First-principles data

crystal & symmetry & functional & full-core-hole (FCH) S 1s photoabsorption cross section at the lowest-energy peak [Mb] & S K-edge first-peak energy with a full core hole [eV] & first inflection point of the S K-edge with a full core hole [eV] & position of the most intense feature in the sulfur K-edge spectrum calculated with a full 1s hole [eV] \\
\hline
Th$_2$SBr$_2$ & R-3m & r²SCAN, with a whole hole & 0.190 & 2475.89 & 2471.6 & 2475.9 \\